First-principles data

- AuMg₃Pt₂Y₃ in P6̄2m: DFT-r2SCAN D(E_F) 0.80 per eV per atom
- Ba6Cu2Al in Immm: DFT-r2SCAN D(E_F) 0.80 per eV per atom
- AsAu₁₄Sb in Amm2: DFT-r2SCAN D(E_F) 0.26 per eV per atom
- Ag₃Sb₄V₂ in P6₃/mmc: DFT-r2SCAN D(E_F) 0.37 per eV per atom
- La2RhPd3Si4 in P-4m2: DFT-r2SCAN D(E_F) 0.52 per eV per atom
- AlCr₄Ga in P4/mmm: DFT-r2SCAN D(E_F) 0.17 per eV per atom
- CGaTi₂V in P4/mmm: DFT-r2SCAN D(E_F) 0.26 per eV per atom
- Ga₃Mg₂Pt in P6₃/mmc: DFT-r2SCAN D(E_F) 0.21 per eV per atom
- As₂NiZr₆ in P6̄2m: DFT-r2SCAN D(E_F) 0.73 per eV per atom
- Co6Zn5Ge in P2/m: DFT-r2SCAN D(E_F) 0.29 per eV per atom
- PdPtZn in Cmcm: DFT-r2SCAN D(E_F) 0.41 per eV per atom
- CdHg₂ in I4/mmm: DFT-r2SCAN D(E_F) 0.28 per eV per atom
- CoY₅Zn₄ in P4/mmm: DFT-r2SCAN D(E_F) 0.74 per eV per atom
- Au₅Pt in Cmmm: DFT-r2SCAN D(E_F) 0.30 per eV per atom
- La3Y13 in Amm2: DFT-r2SCAN D(E_F) 1.04 per eV per atom
- Ag5Ga2Al2 in C2/m: DFT-r2SCAN D(E_F) 0.28 per eV per atom